DFT results

According to r2SCAN, a Ga atom (bonded to 4 O; 3.20 Å from the defect) at interstitial H (charge -1; as a hydroxyl; nearest metals Ga at 2.6 Å, In at 2.7 Å, In at 2.7 Å, In at 2.9 Å and Zn at 3.0 Å) in amorphous InGaZnO4 of low density (5.24 g/cm³) (remark: such values missed their lab check; a learned potential made the glass; metals trap two of the electrons, and in HSE06 such forms are almost never as stable as charge +1; includes a lasting rearrangement of the glass) has a ⁷¹Ga C_Q of -14.6 MHz and a quadrupole asymmetry parameter η of 0.81.
At the HSE06 on r²SCAN geometries level, a Ga atom (bonded to 5 O and 1 H; to 5 O without the defect; 1.74 Å from the defect) at an O vacancy holding one H (charge +1; as H on metal; the missing O was bonded to 3 Ga; nearest metals Ga at 1.7 Å, Ga at 1.9 Å, Ga at 2.1 Å, Ga at 3.3 Å and Ga at 3.4 Å) in amorphous Ga2O3 (a-Ga2O3) (remark: such values missed their lab check; a learned potential made the glass) shows a ⁷¹Ga C_Q of -16.1 MHz.
According to LAK on r²SCAN geometries, a Ga atom (bonded to 4 O; 3.89 Å from the defect) at an O vacancy holding one H (charge +1; as H on metal; the missing O was bonded to 3 Ga; nearest metals Ga at 1.7 Å, Ga at 2.0 Å, Ga at 2.2 Å, Ga at 3.5 Å and Ga at 3.5 Å) in amorphous In-Ga-Zn oxide (In:Ga:Zn = 1:3:2) (remark: such values missed their lab check; a learned potential made the glass) has a ⁷¹Ga C_Q of 32.8 MHz.
At the r2SCAN level, a Ga atom (neighbours O at 1.82, 1.85 and 1.92 Å; H at 1.61 Å; nearest metal Zn at 2.79 Å; 1.61 Å from the defect) at an O vacancy holding one H (charge +1; as H on metal; the missing O was bonded to 1 Ga and 2 Zn; nearest metals Ga at 1.9 Å, Zn at 2.0 Å, Zn at 2.8 Å, Zn at 3.0 Å and Zn at 3.3 Å) in a-In–Ga–Zn–O with cation ratio In:Ga:Zn = 2:1:1 (remark: such values missed their lab check; a learned potential made the glass) shows a ⁷¹Ga C_Q of 18.7 MHz and a quadrupole asymmetry parameter η of 0.17.